Calculated properties

formula  symmetry  system  experiment  theory  remark  result
RhPt  R-3m  +1.2% shear strain between [1-100] and [11-20]  -  PBE  -  electronic DOS in a window of about ±0.2 eV centered on the Fermi energy 1.796 states/eV per atom; avg. Fermi velocity vF 4.093 10⁵ m/s; energy relative to the unstrained structure 0.609 meV per atom; shearing stress (τ) 1.135 GPa
CuCoNi2Al4  Pmmm  +2% uniaxial strain along [010], other dimensions held  -  PBEsol  -  electronic DOS in a window of about ±0.2 eV centered on the Fermi energy 0.465 states/eV per atom; energy relative to the unstrained structure 3.038 meV per atom; uniaxial stress (tension positive) 4.093 GPa
Ta2SiTe2  -  two-dimensional crystal  -  PBE  -  electronic DOS in a window of about ±0.2 eV centered on the Fermi energy 0.289 states/eV per atom; mean 2D Young's modulus 121.1 N/m
Ir3LaSi2  P6/mmm  -  -  PBE  -  electronic DOS in a window of about ±0.2 eV centered on the Fermi energy 0.319 states/eV per atom
MoWCr2N4  Pmm2  -  -  r²SCAN  -  electronic DOS in a window of about ±0.2 eV centered on the Fermi energy 0.428 states/eV per atom; spin polarization near the Fermi level 67.84 %; largest single-site spin moment (m_max) 2.247 μ_B
MoAs2  C2/m  lattice fixed to that of NbAs2  -  PBE  -  electronic DOS in a window of about ±0.2 eV centered on the Fermi energy 0.458 states/eV per atom
WTaCN  P4/mmm  -  -  LDA  -  electronic DOS in a window of about ±0.2 eV centered on the Fermi energy 0.513 states/eV per atom; avg. Fermi velocity vF 6.462 10⁵ m/s
TaCrS4  Cmmm  [010] axis strained uniaxially by -1.5%  -  PBEsol  -  electronic DOS in a window of about ±0.2 eV centered on the Fermi energy 0.418 states/eV per atom; spin polarization near the Fermi level 34.70 %; largest single-site spin moment (m_max) 2.376 μ_B; energy relative to the unstrained structure 2.665 meV per atom; uniaxial stress (tension positive) -3.022 GPa
Zr2TiLi  Pmm2  under 6 GPa pressure  -  PBEsol  -  electronic DOS in a window of about ±0.2 eV centered on the Fermi energy 1.266 states/eV per atom; avg. Fermi velocity vF 2.443 10⁵ m/s
VSe  P63/mmc  -  -  PBE  not the ground state  electronic DOS in a window of about ±0.2 eV centered on the Fermi energy 0.749 states/eV per atom; avg. Fermi velocity vF 2.687 10⁵ m/s; spin polarization near the Fermi level 50.79 %; largest single-site spin moment (m_max) 2.013 μ_B; Drude ħω_p (rms average over x, y and z) 3.275 eV; in-plane Drude plasma frequency 2.117 eV
Ti2FeMnO6  R3  under 1.5 GPa pressure  -  PBEsol  -  electronic DOS in a window of about ±0.2 eV centered on the Fermi energy 0.403 states/eV per atom; spin polarization near the Fermi level 92.71 %; largest single-site spin moment (m_max) 3.501 μ_B
MoTaS4  P-6m2  -1% (0001) biaxial strain  -  LDA  -  electronic DOS in a window of about ±0.2 eV centered on the Fermi energy 0.393 states/eV per atom
GaIrCu2  Fm-3m  under 5 GPa pressure  -  LDA  -  electronic DOS in a window of about ±0.2 eV centered on the Fermi energy 0.439 states/eV per atom; avg. Fermi velocity vF 6.945 10⁵ m/s
Ni8CO  P4/mmm  in the ferromagnetic phase  -  rVV10  -  electronic DOS in a window of about ±0.2 eV centered on the Fermi energy 1.298 states/eV per atom; spin polarization near the Fermi level -36.41 %; largest single-site spin moment (m_max) 0.613 μ_B
In2O  Pn-3m  -  -  r²SCAN  -  electronic DOS in a window of about ±0.2 eV centered on the Fermi energy 0.469 states/eV per atom
NbWO4  Cmmm  -  -  PBEsol  -  electronic DOS in a window of about ±0.2 eV centered on the Fermi energy 0.501 states/eV per atom; Voigt–Reuss–Hill shear modulus 127.2 GPa; Hill Young's modulus EH 330.8 GPa; Voigt-Reuss-Hill Poisson ratio ν_VRH 0.301; vL (polycrystal) 7.316 km/s; shear sound speed (polycrystalline) 3.905 km/s
RuTaBa2O6  P4/mmm  [100] axis strained uniaxially by -3%  -  rev-vdW-DF2  -  electronic DOS in a window of about ±0.2 eV centered on the Fermi energy 0.399 states/eV per atom; largest single-site spin moment (m_max) 0.001 μ_B
CeTi2Si2Sb  P4mm  -  -  PBE  doubtful  electronic DOS in a window of about ±0.2 eV centered on the Fermi energy 1.827 states/eV per atom
NiMnCoFe  Pmmm  uniaxial [100] strain of +2%, laterally clamped  -  PBEsol  -  electronic DOS in a window of about ±0.2 eV centered on the Fermi energy 1.426 states/eV per atom; avg. Fermi velocity vF 2.497 10⁵ m/s; spin polarization near the Fermi level 36.75 %; largest single-site spin moment (m_max) 1.719 μ_B; energy relative to the unstrained structure 4.149 meV per atom; uniaxial stress (tension positive) 5.991 GPa
VTaN2  Pmm2  [100] axis strained uniaxially by -1%  -  PBEsol  doubtful  electronic DOS in a window of about ±0.2 eV centered on the Fermi energy 0.105 states/eV per atom
ZnSnO2  P-4m2  -  -  LDA  -  electronic DOS in a window of about ±0.2 eV centered on the Fermi energy 0.082 states/eV per atom
Ni6PtMn  Fm-3m  [001] axis strained uniaxially by -0.75%  -  PBEsol  -  electronic DOS in a window of about ±0.2 eV centered on the Fermi energy 1.228 states/eV per atom; largest single-site spin moment (m_max) 3.421 μ_B; energy relative to the unstrained structure 0.341 meV per atom; uniaxial stress (tension positive) -1.259 GPa
Sc7Mg  P-6m2  -2.4% (0001) biaxial strain  -  LAK  -  electronic DOS in a window of about ±0.2 eV centered on the Fermi energy 1.606 states/eV per atom
PdSi  P2_13  -  -  r2SCAN+rVV10  -  electronic DOS in a window of about ±0.2 eV centered on the Fermi energy 0.294 states/eV per atom
SbAl2PAs2  Imm2  -  -  PBE  doubtful  electronic DOS in a window of about ±0.2 eV centered on the Fermi energy 0.147 states/eV per atom
SnCa  Cmcm  [001] axis strained uniaxially by -1%  -  PBE  -  electronic DOS in a window of about ±0.2 eV centered on the Fermi energy 0.493 states/eV per atom; energy relative to the unstrained structure 0.660 meV per atom; uniaxial stress (tension positive) -0.622 GPa
L12 MnNi3  Pm-3m  -  ordered moment = 3.15 μB (for Mn, atomically ordered alloy, approximate value)  PBE  -  electronic DOS in a window of about ±0.2 eV centered on the Fermi energy 0.820 states/eV per atom; spin polarization near the Fermi level -9.10 %; largest single-site spin moment (m_max) 3.601 μ_B
Ge2VSbTe5  P3m1  -  -  revPBE  -  electronic DOS in a window of about ±0.2 eV centered on the Fermi energy 0.435 states/eV per atom; spin polarization near the Fermi level 89.34 %; largest single-site spin moment (m_max) 2.163 μ_B
cubic ScN  -  [110] axis strained uniaxially by -2.4%  -  WC  -  electronic DOS in a window of about ±0.2 eV centered on the Fermi energy 0.031 states/eV per atom
half-Heusler SnInLi  -  -  -  PBEsol  doubtful  electronic DOS in a window of about ±0.2 eV centered on the Fermi energy 0.065 states/eV per atom
SnPdCu2  P2_1/m  -  -  TPSS  -  electronic DOS in a window of about ±0.2 eV centered on the Fermi energy 0.355 states/eV per atom
TiN  -  -  -  WC  -  electronic DOS in a window of about ±0.2 eV centered on the Fermi energy 0.404 states/eV per atom; avg. Fermi velocity vF 7.309 10⁵ m/s